Simulation summary

Compound & System & Method & Remark & Thermochemical threshold E$_{th}$(0 K) [eV] \\
\hline
CFI⁻ + F dissociation channel of electron attachment to an isolated CF$_2$I molecule & - & ωB97M-V//ωB97X-D3(BJ) & not checked against measurements & 2.56 \\
the gas-phase ion-pair formation e⁻ + SnFBr2 → SnFBr⁺ + Br⁻ + e⁻ & - & r2SCAN-D4//ωB97X-D3(BJ) & not checked against measurements & 8.16 \\
gas-phase dissociative ionization e⁻ + H2 → H⁺ + H + 2 e⁻ & parent molecule: hydrogen & r2SCAN-D4//ωB97X-D3(BJ) & - & 17.98 \\
the gas-phase dissociative electron attachment e⁻ + CCl3Br → CCl2Br + Cl⁻ & - & r2SCAN-D4//ωB97X-D3(BJ) & not checked against measurements & -0.86 \\
appearance of O⁺ from gaseous BiOCl under electron impact (co-products: BiCl + 2 e⁻) & - & PBE0-D3(BJ)//ωB97X-D3(BJ) & not checked against measurements & 17.07 \\
appearance of H⁺ from gaseous TaH$_2$Cl$_2$ under electron impact (co-products: TaHCl$_2$ + 2 e⁻) & - & ωB97M-V//ωB97X-D3(BJ) & not checked against measurements & 16.46 \\
reaction ZnBrI(g) + e⁻ → ZnI(g) + Br⁻(g) & - & CCSD(T)//ωB97X-D3(BJ) & not checked against measurements & 0.60 \\
appearance of F⁺ from gaseous GeH$_3$F under electron impact (co-products: GeH$_3$ + 2 e⁻) & - & B2GP-PLYP-D3(BJ)//ωB97X-D3(BJ) & not checked against measurements & 22.73 \\
gas-phase ion-pair formation e⁻ + LaCl3(OMe2) → LaCl3⁻ + Me2O⁺ + e⁻ & - & B2GP-PLYP-D3(BJ)//ωB97X-D3(BJ) & not checked against measurements & 9.66 \\
reaction Mo(O)H$_2$(g) + e⁻ → MoH$_2$(g) + O⁻(g) & - & PBE0-D3(BJ)//ωB97X-D3(BJ) & not checked against measurements & 4.80 \\
the gas-phase ion-pair formation e⁻ + MoOCl(NH2) → MoCl(NH2)⁺ + O⁻ + e⁻ & - & PBE0-D3(BJ)//ωB97X-D3(BJ) & not checked against measurements; a ground state's spin is unsure & 12.59 \\
the gas-phase dissociative ionization e⁻ + CF3CN → CF3C⁺ (rearranged) + N + 2 e⁻ & parent molecule: trifluoroacetonitrile & ωB97M-V//ωB97X-D3(BJ) & - & 17.60 \\
gas-phase dissociative electron attachment e⁻ + GaMe3(NH3) → GaMe2(NH3)⁻ (as loosely held pieces) + CH3 & - & ωB97M-V//ωB97X-D3(BJ) & not checked against measurements & 2.68 \\
gas-phase dissociative electron attachment e⁻ + GeH2(tBu) → GeH2 + tBu⁻ & - & CCSD(T)//ωB97X-D3(BJ) & not checked against measurements & 1.88 \\
gas-phase dissociative electron attachment e⁻ + Cu(acac)(NCMe) → Cu(NCMe)⁻ (as loosely held pieces) + acac & NCMe: acetonitrile, acac: acetylacetonato & B2GP-PLYP-D3(BJ)//ωB97X-D3(BJ) & not checked against measurements & 3.25 \\
dipolar dissociation (DD) channel e⁻ + NbF$_2$Cl$_2$ → Cl⁻ + [NbF$_2$Cl]⁺ + e⁻ (gas phase) & - & CCSD(T)//ωB97X-D3(BJ) & not checked against measurements & 8.86 \\
gas-phase DEA pathway of GaF$_3$(CO) with GaF$_3$⁻ as the ionic fragment and CO as the neutral fragment & - & PBE0-D3(BJ)//ωB97X-D3(BJ) & not checked against measurements & -1.35 \\
dissociative attachment of a free electron to an isolated GaI molecule producing Ga and I⁻ & - & B2GP-PLYP-D3(BJ)//ωB97X-D3(BJ) & not checked against measurements & 0.60 \\
neutral loss of SiH$_3$ on electron ionization of gaseous Si(SiH$_3$)F (products: SiF⁺ + SiH$_3$ + 2 e⁻) & - & B2GP-PLYP-D3(BJ)//ωB97X-D3(BJ) & not checked against measurements & 9.67 \\
gas-phase ion-pair formation e⁻ + InMe(hfac) → InMe⁺ + hfac⁻ + e⁻ & hfac: hexafluoroacetylacetonato & B2GP-PLYP-D3(BJ)//ωB97X-D3(BJ) & not checked against measurements & 6.03 \\
gas-phase dissociative electron attachment e⁻ + TeH(OSiMe3) → TeH + OSiMe3⁻ & - & PBE0-D3(BJ)//ωB97X-D3(BJ) & not checked against measurements & -0.21 \\
gas-phase dissociative ionization e⁻ + BBr3(SMe2) → BBr3 + Me2S⁺ + 2 e⁻ & - & B2GP-PLYP-D3(BJ)//ωB97X-D3(BJ) & not checked against measurements & 9.38 \\
CF$_3$CH(O)CF$_3$⁻ + H dissociation channel of electron attachment to an isolated (CF$_3$)$_2$CHOH molecule & parent molecule: hexafluoroisopropanol & r2SCAN-D4//ωB97X-D3(BJ) & not checked against measurements & 1.21 \\
reaction GaCl$_2$(OH$_2$)(g) + e⁻ → GaCl(OH$_2$)(g) + Cl⁻(g) & - & ωB97M-V//ωB97X-D3(BJ) & not checked against measurements & -1.32 \\